DFT results

When cubic CaRh4Bi12 (Im-3, #204) is calculated with r2SCAN+rVV10, the volume is 27 Å³/atom.

When triclinic Li2SrPaBr8 (P-1, #2) is calculated with r2SCAN+rVV10, the volume is 32 Å³/atom.